{"formula": "AlH(N(CH3)3) adsorbed on Al-terminated Al3Ti(110)", "xc": "rev-vdW-DF2", "nearest-neighbour Al_ads–Ti_surf distance [angstrom]": 2.59, "nearest-neighbour distance from adsorbate Al to surface Al [angstrom]": 2.62, "nearest-neighbour H_ads–Al_surf distance [angstrom]": 1.89, "Al–N bond distance in the adsorbate [angstrom]": 2.08, "C–N bond distance in the adsorbate [angstrom]": 1.49, "Al–H bond distance in the adsorbate [angstrom]": 1.74}